First-principles data

SiI3N(C(CH3)(NCH3))(CH3) adsorbed on Si-terminated NiSi2(111)
functional: r²SCAN+rVV10//rev-vdW-DF2
remark: the same calculation in rev-vdW-DF2 missed its lab check; a lower, chelated state may have been missed
adsorbate binding energy (negative = attractive): -0.74 eV
formation energy with gas-phase CH4, NH3, SiH4, HI and H2 molecules as reference: 1.60 eV

free pair of neutral argon and palladium atoms, lowest electronic state found, relative to the separate atoms
functional: scalar-relativistic ωB97M-V
remark: not checked against measurements
E_int at R = 0.6 Å: 862.3 eV
E_int at R = 0.7 Å: 519.0 eV
E_int at R = 0.8 Å: 306.4 eV
E_int at R = 0.9 Å: 184.4 eV
E_int at R = 1 Å: 114.7 eV
E_int at R = 1.1 Å: 73.56 eV

adsorbate-free Si0.5Ge0.5(100) with p(2×2) dimer buckling, reaction Si2H6 → SiH2(SiH3)* + H*, 1.22 nm² cell
functional: rev-vdW-DF2//r²SCAN+rVV10
remark: r2SCAN+rVV10 missed its lab check on barriers; a lower path may exist; one random arrangement of the alloy
activation energy from the adsorbed state: 0.27 eV
energy of the transition state with respect to the separated reactants: -0.26 eV

reaction Mo(acac)2* + O* → Mo(acac)* + CH3C(O)2CHC(CH3)O* on Mo(110), acac: acetylacetonate
functional: RPBE//rev-vdW-DF2
remark: the saddle has no imaginary mode on a rigid slab; the saddle is only one stage's, and another may be higher; DFT didn't follow the whole path
activation energy Ea (reference: reactants adsorbed separately): 2.73 eV

Sn on Mo's site beside a vacancy of S in free-standing monolayer 2H-MoS2
functional: dielectric-dependent range-separated hybrid r²SCAN
remark: such values missed their lab check
trap level Et − Ev (1+/0): 0.58 eV
trap depth Ec − Et (1+/0): 2.18 eV
ε(+1/0) − E_vac: -6.08 eV
trap level Et − Ev (0/1-): 1.47 eV
trap depth Ec − Et (0/1-): 1.28 eV
ε(0/-1) − E_vac: -5.19 eV

In-doped wurtzite AlN with In on 50% of cation sites, stress-free, one quasi-random Al24In24N48 cell
functional: HSE
clamped static relative permittivity perpendicular to the c axis: 9.49
static dielectric constant along c at fixed strain: 10.85

wurtzite-phase AlN in which 12.5% of the cations are replaced by magnesium and 12.5% by zirconium, with the substituents filling neighboring basal cation layers one by one, stress-free, Al36Mg6Zr6N48 cell
functional: r²SCAN+rVV10
remark: not checked against measurements
a-axis lattice parameter: 3.179 Å
unit-cell edge c: 5.137 Å

NHN* dissociation into NH* and N* on the N/Ti-terminated TiN(100) surface
functional: optB88-vdW//rev-vdW-DF2
remark: the same calculation in rev-vdW-DF2 missed its lab check; a much lower path may exist
activation barrier relative to the adsorbed reactant: 1.90 eV

5-atom tin cluster supported on bare β-Mo2N(001), lowest form found, unreacted with the surface
functional: GGA-PBEsol
remark: the same calculation in r2SCAN+rVV10 missed its lab check
cluster binding energy per atom vs. separated adatoms on the surface (positive = bound): -0.11 eV
energy to remove one atom from the cluster as an isolated adatom: -0.04 eV
reaction energy for dissociation into adsorbed fragments of 3 and 2 atoms: 0.61 eV

amorphous In-Ga-Zn oxide (In:Ga:Zn = 10:1:1), O atom (bonded to 3 In at 2.10 to 2.12 Å), defect-free, quenched sample 4
functional: LAK on r²SCAN geometries
remark: such values missed their lab check; a learned potential made the glass
¹⁷O QCC (C_Q): 4.45 MHz

gas-phase reaction Pt(acac)2 → Pt(acac) + acac, acac: acetylacetonate
functional: ωB97M-V//PBE0-D3(BJ)
remark: not checked against measurements
enthalpy of reaction at 298 K: 451.5 kJ/mol

gas-phase dissociation TaCl(OEt)⁻ → Ta(OEt) + Cl⁻
functional: ωB97M-V//ωB97X-D3(BJ)
remark: not checked against measurements; a ground state's spin is unsure
dissociation energy D_0: 2.67 eV

cubic Laves phase Al2Lu (space group Fd-3m)
functional: GGA-PBEsol
remark: not checked against measurements
λep: 0.373
λtr: 0.387
ω_log: 18.5 meV

a-Ga2O3, Ga atom (bonded to 5 O; to 6 O without the defect; 2.90 Å from the defect) at interstitial H (charge -1; as a hydroxyl; nearest metals Ga at 2.6 Å, Ga at 2.6 Å, Ga at 2.8 Å, Ga at 2.8 Å and Ga at 2.9 Å)
functional: r²SCAN
remark: such values missed their lab check; a learned potential made the glass; metals trap two of the electrons, and in HSE06 such forms are almost never as stable as charge +1
C_Q(⁷¹Ga): -26.0 MHz
electric field gradient asymmetry parameter: 0.08

the gas-phase ligand exchange VOCl3 + AlH3 → VH(O)Cl2 + AlH2Cl
functional: PBE0-D3(BJ)//ωB97X-D3(BJ)
remark: not checked against measurements
ΔH_rxn at 298 K: -27.4 kJ/mol

free pair of neutral neon and tellurium atoms, lowest electronic state found, relative to the separate atoms
functional: scalar-relativistic MP2
remark: not checked against measurements
E_int at R = 0.2 Å: 9395.0 eV
E_int at R = 0.25 Å: 5786.4 eV
E_int at R = 0.3 Å: 3828.8 eV
E_int at R = 0.35 Å: 2671.6 eV
E_int at R = 0.4 Å: 1910.4 eV
E_int at R = 0.45 Å: 1380.8 eV

RuTi (space group Pm-3m), H trapped at a vacancy of Ti, H next to 2 Ru and 2 Ti
functional: RPBE on rescaled r²SCAN geometries
remark: not checked against measurements; it has a very soft mode at the vacancy, so its vibrations are rough
vacancy trap binding energy for the hydrogen interstitial (attraction positive, r2SCAN ZPVE included): 0.88 eV

ZrO2, tetragonal, S.G. P42/nmc, 6.25% of cation sites occupied by Ti, clamped to the polar phase's (111) plane at +2% biaxial strain, in its own lowest orientation, one quasi-random Zr30Ti2O64 cell
functional: GGA-PBEsol
remark: not checked against measurements
computed band gap (counting any defect levels): 3.41 eV

the gas-phase dissociative electron attachment e⁻ + MoEtCl → MoEt + Cl⁻
functional: B2GP-PLYP-D3(BJ)//ωB97X-D3(BJ)
remark: not checked against measurements
thermochemical reaction threshold ΔE(0 K): 0.94 eV

α-Al2O3 (space group R-3c), F on O's site next to a vacancy of Al, in its lowest form at each charge
functional: HSE
remark: the supercell may bias an open shell's anisotropy; its two charges lie on unlike sites or axes; not checked against measurements
defect level E(-1/-2) − Ev, hydrostatic strain with ΔV/V₀ = -1.5%: 1.743 eV
defect level E(-1/-2) − Ev, hydrostatic strain with ΔV/V₀ = +1.5%: 1.706 eV
Fermi level above EV at which the stable charge state changes between -1 and -2, with -2% biaxial strain in the (001) plane: 1.630 eV
Fermi level above EV at which the stable charge state changes between -1 and -2, with +2% biaxial strain in the (001) plane: 1.630 eV
thermodynamic transition level (-1/-2) relative to the valence band maximum, uniaxial stress along [100] giving -1% strain, energetically preferred orientation: 1.701 eV
thermodynamic transition level (-1/-2) relative to the valence band maximum, uniaxial stress along [100] giving +1% strain, energetically preferred orientation: 1.704 eV

breakup of surface-bound CH3C(C)NCHCHN into adsorbed CH3CC and NCHCHN fragments on the (110) face of NiAl
functional: non-spin-polarized r²SCAN+rVV10//rev-vdW-DF2
remark: the same calculation in rev-vdW-DF2 missed its lab check; these minima needn't be the lowest
ETS − E_min, with min the local minimum just before the transition state: 0.456 eV
reverse activation energy relative to the adjacent product-side local minimum: 0.868 eV

hexagonal YPdAl (space group P-62m), r2SCAN structure
functional: PBEsol + Boltzmann transport with a constant mean free path
remark: not checked against measurements
transverse orbital magnetoresistance Δρ/ρ at Bλ = 100 T nm (averaged over three axes): 2.5 %
transverse orbital magnetoresistance Δρ/ρ at Bλ = 1000 T nm (averaged over three axes): 58 %
orbital Δρ∥/ρ0 averaged over three axes at Bℓ = 100 T·nm: 1.3 %
orbital Δρ∥/ρ0 averaged over three axes at Bℓ = 1000 T·nm: 26 %

wurtzite GaN with Ca on 8.33% of the cation sites and Ge on 8.33% of the cation sites, stress-free, one quasi-random Ga40Ca4Ge4N48 cell, uniform polarization reversal through the layered hexagonal structure
functional: HSE06 on r²SCAN+rVV10 geometries
computed band gap (at the transition state): 2.34 eV

TaI5(g) + 13/4 SiH3CH3(g) → TaSi2(s) + 5/4 SiI4(g) + 13/4 H2(g) + 13/4 CH4(g)
functional: RPBE//rev-vdW-DF2
remark: this method missed its lab check, putting depositions too far uphill
electronic energy change of the reaction, ΔE: -2.15 eV
reaction Gibbs energy at 200 °C with all gaseous species at partial pressures of 1 bar: -3.68 eV
reaction Gibbs energy at 300 °C with all gaseous species at partial pressures of 1 bar: -4.00 eV
reaction Gibbs energy at 400 °C with all gaseous species at partial pressures of 1 bar: -4.32 eV

vacuum-separated ZrO2 (101) slab containing 10 cation planes and constructed from the non-centrosymmetric orthorhombic structure (space group Pca2_1), polar axis c, bare, faces named by its polarization as cut
functional: r²SCAN+rVV10
remark: not checked against measurements; the film left that phase as it relaxed, and what it became depends on the search
ECoN in cation layer 7 (numbered from the positive face of the polarization): 6.8
ECoN in cation layer 8 (numbered from the positive face of the polarization): 6.8
ECoN in cation layer 9 (numbered from the positive face of the polarization): 6.6
ECoN in cation layer 10 (numbered from the positive face of the polarization): 5.2

(0001) surface of β-Si3N4 with NH2 and NH coverages of 6.0 and 6.0 nm⁻², Si atom (in C8H11O2Si; bonded to 2 O and C, and to N of the surface) of the adsorbed product of the step N-H* + SiPh(OMe)3 → N-SiPh(OMe)2* + MeOH, coverage 0.67 per nm²
functional: HSE06 ΔSCF on r²SCAN+rVV10 geometries
remark: its lab check passed, but had no case like this; the product may have lower forms
Si 2p3/2 core-level binding energy (CLBE, from the surface's pre-adsorption vacuum level, aligned to one measured peak): 105.72 eV
ΔEB(Si 2p3/2) relative to the substrate line: 1.04 eV

the gas-phase reaction POCl3 + HF → POFCl2 + HCl
functional: ωB97M(2)//PBE0-D3(BJ)
enthalpy of reaction at 298 K: -51.9 kJ/mol

free pair of neutral boron and lutetium atoms, lowest electronic state found, head-on collision, by centre-of-mass energy
functional: scalar-relativistic Hartree-Fock
remark: not checked against measurements
turning-point distance for a collision energy of 1000 eV: 0.4102 Å
turning-point distance for a collision energy of 3000 eV: 0.2672 Å

AlCl3 on the Co(0001) surface covered by one monolayer of H occupying fcc threefold hollows, coverage 1.19 per nm², intact
functional: r²SCAN+rVV10
E_def(surface): 0.11 eV
deformation energy of the adsorbate: 0.31 eV
E_int between the deformed adsorbate and surface: -1.12 eV
non-local van der Waals contribution to the adsorption energy: -0.40 eV
ΔZPE of adsorption: 0.01 eV
harmonic wavenumber of the highest-frequency adsorbate mode: 558 1/cm

cubic IrAl (space group Pm-3m), substrate-free layer, 1.06 nm thick, parallel to the (110) plane, 5 atomic layers, with 7.9 H atoms/nm² adsorbed in an ordered layer on the top face
functional: r²SCAN
separation of atomic planes 1 and 2 from the top after relaxation: 2.154 Å
separation of atomic planes 2 and 3 from the top after relaxation: 2.113 Å
separation of atomic planes 3 and 4 from the top after relaxation: 2.107 Å

α-cristobalite SiO2(101) with 4.9 single silanols per nm², reaction O-Zr(C5H5)(NMe2)2* + H2O → O-Zr(C5H5)(NMe2)(OH)* + HNMe2 (co-reactant's ligand exchange; following O-H* + ZrCp(NMe2)3 → O-Zr(C5H5)(NMe2)2* + HNMe2; the grafted Zr is bonded to one O of the surface), 1.63 nm² cell
functional: r²SCAN+rVV10
remark: not checked against measurements
energy of adsorption before reaction, with negative values for bound states: -0.72 eV
reaction energy from separated reactants to separated products: -0.61 eV
reaction energy from separated reactants to adsorbed products, before desorption: -1.02 eV
desorption energy of the gas-phase product: 0.41 eV

(100) slab in vacuum with 8 cation layers cleaved from bulk α-PbO2-type SnO2 (space group Pbcn), indexed on a 4.7 × 5.7 × 5.2 Å cell, bare
functional: one-shot HSE06 on r²SCAN+rVV10 orbitals and geometries
remark: not checked against measurements; the k-mesh can miss a band edge
two-surface average ionization energy (IE): 9.13 eV